- CV$_{2}$Zr (Cmcm): r2SCAN near-Fermi-level density of states (DOS, window half-width ≈ 0.2 eV) 0.692 states/eV per atom
- L21 Fe$_{2}$MnSi, (001) biaxial strain, ε = -2%: PBEsol+SOC near-Fermi-level density of states (DOS, window half-width ≈ 0.2 eV) 0.844 states/eV per atom, maximum local spin moment 2.357 μ_B, maximum magnitude of the site-projected orbital moment 0.010 μ_B
- Mn2Fe5Pt (P4mm): PBEsol near-Fermi-level density of states (DOS, window half-width ≈ 0.2 eV) 1.094 states/eV per atom, spin polarisation near the Fermi level 20.20 %, maximum local spin moment 2.750 μ_B
- BiOSc$_{3}$ (Pm-3m): LDA near-Fermi-level density of states (DOS, window half-width ≈ 0.2 eV) 1.091 states/eV per atom
- CuSiY (P4/nmm), at p = 6 GPa: optB88-vdW near-Fermi-level density of states (DOS, window half-width ≈ 0.2 eV) 0.367 states/eV per atom
- MgSe$_{2}$Sn (P4/mmm), using the MgPbSe$_{2}$ cell parameters: WC near-Fermi-level density of states (DOS, window half-width ≈ 0.2 eV) 0.066 states/eV per atom
- Lu2AsTe (#194): PBEsol+SOC near-Fermi-level density of states (DOS, window half-width ≈ 0.2 eV) 0.419 states/eV per atom
- perovskite strontium ferrate(IV): SCAN near-Fermi-level density of states (DOS, window half-width ≈ 0.2 eV) 0.165 states/eV per atom, spin polarisation near the Fermi level 13.16 %, maximum local spin moment 3.374 μ_B; vs experimental value: ordered moment = 2.7 μB (cubic perovskite, for Fe, 77 K, stoichiometric, helical order)
- RhSn2 (I4/mcm), +2% biaxial strain in the (001) plane: HSE06 near-Fermi-level density of states (DOS, window half-width ≈ 0.2 eV) 0.240 states/eV per atom
- AgNiRhRu (Cmm2): HSE06 near-Fermi-level density of states (DOS, window half-width ≈ 0.2 eV) 0.737 states/eV per atom, ⟨v$_{F}$⟩ 4.981 10⁵ m/s
- Ba$_{2}$HfMoO$_{6}$ (Fm-3m): LDA near-Fermi-level density of states (DOS, window half-width ≈ 0.2 eV) 0.396 states/eV per atom
- As$_{3}$Ga$_{4}$Sb (R3m), using the In$_{4}$As$_{3}$Sb cell parameters: r2SCAN near-Fermi-level density of states (DOS, window half-width ≈ 0.2 eV) 0.039 states/eV per atom
- fluorite-type nickel disilicide, (001) biaxial strain, ε = +0.75%: rSCAN near-Fermi-level density of states (DOS, window half-width ≈ 0.2 eV) 0.271 states/eV per atom, ⟨v$_{F}$⟩ 7.186 10⁵ m/s
- AlIr$_{2}$Nb (Fm-3m): SOGGA near-Fermi-level density of states (DOS, window half-width ≈ 0.2 eV) 1.435 states/eV per atom, ⟨v$_{F}$⟩ 2.301 10⁵ m/s
- Co$_{4}$Ti$_{5}$W (P4/mmm), at p = 10 GPa: rSCAN near-Fermi-level density of states (DOS, window half-width ≈ 0.2 eV) 0.947 states/eV per atom
- Mo$_{2}$Si$_{2}$V (P4/mbm): r2SCAN near-Fermi-level density of states (DOS, window half-width ≈ 0.2 eV) 0.734 states/eV per atom
- NaZnSb (sodium zinc antimonide) (P4/nmm), (001) biaxial strain, ε = -1.5%: r2SCAN near-Fermi-level density of states (DOS, window half-width ≈ 0.2 eV) 0.076 states/eV per atom, strain energy 2.943 meV atom⁻¹, mean in-plane normal stress in the tension-positive convention -1.269 GPa
- Al$_{3}$As$_{2}$Sb (P-3m1): PBEsol near-Fermi-level density of states (DOS, window half-width ≈ 0.2 eV) 0.323 states/eV per atom
- NiSi$_{3}$TiZr (Amm2): BEEF-vdW near-Fermi-level density of states (DOS, window half-width ≈ 0.2 eV) 0.596 states/eV per atom
- CFeY$_{2}$ (Immm), (001) biaxial strain, ε = -0.5%: r2SCAN near-Fermi-level density of states (DOS, window half-width ≈ 0.2 eV) 0.492 states/eV per atom, ⟨v$_{F}$⟩ 3.466 10⁵ m/s, spin polarisation near the Fermi level -7.18 %, maximum local spin moment 1.705 μ_B
- CoGa$_{5}$Pd$_{4}$ (P4/mmm): PBEsol near-Fermi-level density of states (DOS, window half-width ≈ 0.2 eV) 0.419 states/eV per atom, spin polarisation near the Fermi level -1.68 %, maximum local spin moment 0.650 μ_B
- C$_{2}$N$_{2}$TaW$_{3}$ (Cm): SCAN near-Fermi-level density of states (DOS, window half-width ≈ 0.2 eV) 0.206 states/eV per atom
- O$_{4}$WY (Cmmm): rSCAN near-Fermi-level density of states (DOS, window half-width ≈ 0.2 eV) 0.442 states/eV per atom
- Lu4AsSb2Bi (P2/m): PBEsol near-Fermi-level density of states (DOS, window half-width ≈ 0.2 eV) 0.147 states/eV per atom
- BaRh$_{3}$Sn$_{2}$ (P6/mmm), (11-20) biaxial strain, ε = -2%: HSE06 (remark: doubtful) near-Fermi-level density of states (DOS, window half-width ≈ 0.2 eV) 0.239 states/eV per atom, strain energy 13.47 meV atom⁻¹
- Ir$_{4}$P$_{3}$Sr (P4/mmm): PBEsol near-Fermi-level density of states (DOS, window half-width ≈ 0.2 eV) 0.345 states/eV per atom
- AsW (I4$_{1}$md): HISS+SOC near-Fermi-level density of states (DOS, window half-width ≈ 0.2 eV) 0.438 states/eV per atom, ⟨v$_{F}$⟩ 5.294 10⁵ m/s
- AgAl$_{4}$Ni$_{3}$ (P-4m2): r2SCAN-L near-Fermi-level density of states (DOS, window half-width ≈ 0.2 eV) 0.346 states/eV per atom
- RuNi2Al3 (P-3m1), +1.5% biaxial strain in the (11-20) plane, other dimensions held: PBEsol near-Fermi-level density of states (DOS, window half-width ≈ 0.2 eV) 0.525 states/eV per atom, strain energy 7.235 meV atom⁻¹, mean in-plane normal stress in the tension-positive convention 6.012 GPa
- CdGe$_{2}$ (R-3m): HSE06 near-Fermi-level density of states (DOS, window half-width ≈ 0.2 eV) 0.254 states/eV per atom, ⟨v$_{F}$⟩ 11.97 10⁵ m/s
- Ti2Ir (I4/mcm): PBEsol+SOC near-Fermi-level density of states (DOS, window half-width ≈ 0.2 eV) 1.344 states/eV per atom
- AsSiTa (P3$_{1}$12): PBEsol (remark: doubtful: the average over energy may be far from the value at the Fermi level itself, and can even change the other way) near-Fermi-level density of states (DOS, window half-width ≈ 0.2 eV) 0.437 states/eV per atom